DFT results

## CaBeO2 in I-42d
r2SCAN+rVV10 results
ΔHf: -3.0 eV per atom

## Ba2OBr2 in Ibam
r2SCAN meta-GGA results
ΔHf: -2.7 eV per atom

## RhSbF8 in C2/m
r2SCAN+rVV10 results
ΔHf: -2.2 eV per atom

## CaBe2N2 in I4/mcm
r2SCAN+rVV10 results
ΔHf: -1.3 eV per atom